According to r2SCAN, ordered Mg$_{0.6}$Zn$_{0.4}$O (R$\bar{3}$m) has a mean electron mass of 0.32 m_e. According to EV93, ordered Ba$_{0.875}$Ca$_{0.125}$O (P$\bar{6}$m2) has a mean electron mass of 0.63 m_e. At the r2SCAN level, KMg$_2$InSe$_2$S$_2$ (Fmm2) shows a mean electron mass of 0.26 m_e. According to PBEsol, Mg5SSe4 (Immm) (remark: doubtful) has a mean electron mass of 0.29 m_e. At the PBEsol level, YScLu$_4$Ta$_2$O$_{14}$ (C2/m) shows a mean electron mass of 1.06 m_e. According to r²SCAN+D3(BJ), HfSiS$_4$ (I4$_1$/amd) has a mean electron mass of 0.37 m_e. At the MS-B86bl level, CaSiAs$_2$ (I$\bar{4}$2d) shows a mean electron mass of 0.47 m_e. At the WC level, KBaAs (F-43m) shows a mean electron mass of 0.22 m_e. At the r2SCAN level, GaAl$_4$N$_2$P$_3$ (I$\bar{4}$m2) (remark: doubtful: the gap is so narrow that the bands may be inverted) shows a mean electron mass of 0.15 m_e. According to SG4, TiPtO$_4$ (I4$_1$md) has a mean electron mass of 0.94 m_e. At the AK13 level, ordered Rb$_{0.5}$K$_{0.5}$Se$_3$At (R3) shows a mean electron mass of 0.81 m_e. At the optB88-vdW level, Mg$_3$ZrTi$_2$N$_6$ (C2/m) (remark: doubtful) shows a mean electron mass of 0.44 m_e. According to LDA, cubic RhKCs2H6 (Fm-3m, No. 225) has a mean electron mass of 0.83 m_e. At the SCAN+rVV10 level, SbAsS$_2$F$_2$ (Pmn2$_1$) shows a mean electron mass of 0.47 m_e. At the r2SCAN level, Li3Ba2SrP3 (R32) shows a mean electron mass of 0.23 m_e. According to mTASK, ordered Mg$_{0.5}$Hg$_{0.5}$S (I$\bar{4}$2d) has a mean electron mass of 0.35 m_e. According to r2SCAN, MgIn2HfO6 (R3) has a mean electron mass of 0.34 m_e. At the HLE16 level, In2Te5 (I4/m) (remark: doubtful) shows a mean electron mass of 0.36 m_e. According to r2SCAN, PbZn$_3$Se$_4$ (P$\bar{4}$3m) has a mean electron mass of 0.24 m_e. At the PBEsol level, Ba$_3$PtO$_4$ (I4/mmm) shows a mean electron mass of 0.47 m_e. At the PBEsol+U level, Cu$_2$MgSiSe$_2$Te$_2$ (Fmm2) shows a mean electron mass of 0.14 m_e. According to rVV10, MnGe$_2$I$_6$ (C2/m) (remark: doubtful) has a mean electron mass of 1.58 m_e. At the mBJ level, BaRhSbO$_6$ (P312) (remark: doubtful) shows a mean electron mass of 3.64 m_e. At the r2SCAN level, SrGaAlTe$_4$ (P4/nbm) shows a mean electron mass of 0.22 m_e.